Computed values

| Compound | Case | Method | Remark | Core-level Rh 3d5/2 binding energy (from the Fermi level, calibrated to one measured line) [eV] | Core-level Rh 3d5/2 binding-energy shift (relative to the substrate's own line) [eV] |
|---|---|---|---|---|---|
| bare Rh(111) | surface Rh atom (bonded to 9 Rh, and to Al of the adsorbate; level with the adsorbate-free surface's top heavy atom) beside intact adsorbed AlMe2(OiPr), coverage 1.01 per nm² | RPBE ΔSCF on r²SCAN+rVV10 geometries | its lab check passed, but had no case like this; partly dissociated, with a bond stretched by over 18%; at best metastable, as a reacted form is lower | 306.79 | -0.43 |